Computed values

According to r²SCAN, silicon solute at the Σ9 (114)[1-10] coincidence-site-lattice symmetric tilt boundary in bcc molybdenum (one solute atom per 0.84 nm²) (remark: only its sign was checked against measurements) has a solute-induced change in the work of separation per solute atom in the Rice-Wang model, solute staying where cleavage leaves it (negative = embrittling) of -0.45 eV and a change in work of separation per unit area (solute left in its as-cleaved position) of -0.09 J/m2.
According to r²SCAN, B solute at the Σ5(310)[001] STGB in fcc Cu (one solute atom per 0.81 nm²) (remark: only its sign was checked against measurements) has a Rice-Wang embrittlement energy per solute atom, signed negative for embrittlers and positive for cohesion enhancers, solute at its lowest-energy site on either fracture surface of 0.55 eV and a solute-induced change in work of separation, with the solute at its most stable site on either fracture surface of 0.11 J/m2.
At the r²SCAN level, Mn at the [1-210](10-12) STGB in hcp Ru (tilt axis [1-210], boundary plane (10-12)) (one solute atom per 0.69 nm²) (remark: only its sign was checked against measurements) shows a solute-induced change in the work of separation per solute atom in the Rice-Wang model, solute staying where cleavage leaves it (negative = embrittling) of -0.21 eV and a change in work of separation per unit area (solute left in its as-cleaved position) of -0.05 J/m2.